DFT results

According to HSE06 hybrid DFT, a C-on-O substitution in ferroelectric orthorhombic hafnium dioxide (O sublattice position coordinated by 4 Hf atoms, mean separation 2.18 Å, total spin magnetization 1 μB (charge state -1), 0 μB (charge state -2)) (remark: from an extrapolated curve; such barriers missed their lab check, and real ones can be far lower) has a classical hole capture barrier at charge -2 from the configuration coordinate diagram of 1.13 eV.

According to r2SCAN meta-GGA, a Rh-on-Si substitution in beta-carborundum (spin magnetic moments of 0 and 1 μB in charge states +1 and 0, respectively) (remark: from an extrapolated curve; such barriers missed their lab check, and real ones can be far lower) has a classical activation energy for electron capture at charge +1, from the CC diagram of 0.01 eV.

At the r2SCAN meta-GGA level, the complex formed by a vacant Ga site and an In-on-Ga substitution in GaN (gallium mononitride) (spin magnetic moments of 2 and 3 μB in charge states +1 and 0, respectively) (remark: the same atoms are lower as another defect; may be a broken-symmetry spin state; the spin is unsure; such barriers missed their lab check, and real ones can be far lower) shows a classical hole capture barrier at charge 0 from the configuration coordinate diagram of 0.06 eV and a Marcus barrier height for hole trapping at the defect with charge 0 of 0.06 eV.

According to DD-r2SCAN, an As-on-O substitution in monoclinic zirconium oxide (oxygen site having 3 zirconium neighbours, mean distance 2.09 Å, excess of spin-up over spin-down worth 1 μB at charge +6 and 0 μB at charge +5, charge +6 relaxed to a metastable form) (remark: it has rearranged away from the named sites; one charge is never the lowest (negative U); an unsure charge correction; the host also self-traps holes; such barriers missed their lab check, and real ones can be far lower) has a classical hole capture barrier at charge +5 from the configuration coordinate diagram of 0.14 eV and a Marcus barrier height for hole trapping at the defect with charge +5 of 0.15 eV.

According to r2SCAN meta-GGA, the complex formed by a vacant O site and a Ca-on-Ga substitution in monoclinic gallia (Ga site with 6 O neighbours at a mean 2.00 Å and O site with 3 Ga neighbours at a mean 1.87 Å, magnetic moment 1 μ_B at q = 0 and 0 μ_B at q = -1, metastable configuration at q = 0) (remark: one charge is never the lowest (negative U); the host also self-traps holes; from an extrapolated curve; such barriers missed their lab check, and real ones can be far lower) has a classical hole capture barrier at charge -1 from the configuration coordinate diagram of 0.02 eV.

According to DD-r2SCAN, the complex formed by a Pt substitutional and a Ge substitutional in Si (elemental silicon) (spin magnetic moments of 0 and 1 μB in charge states 0 and -1, respectively) (remark: the spin is unsure; the pair isn't bound at some charges; the carrier changes its orbital on the way; from an extrapolated curve; such barriers missed their lab check, and real ones can be far lower) has a classical activation energy for electron capture at charge 0, from the CC diagram of 0.03 eV.

According to HISS, S on O's site in HfZrO4 in Pc (on the O site with 2 Hf + 1 Zr neighbours at a mean 2.11 Å, net spin 0 μB at charge +4 and 1 μB at charge +3, in a metastable form at charge +4) (remark: it has rearranged away from the named sites; one charge is never the lowest (negative U); such barriers missed their lab check, and real ones can be far lower) has a classical activation energy for electron capture at charge +4, from the CC diagram of 1.64 eV and a Marcus electron-capture barrier, q = +4 of 0.37 eV.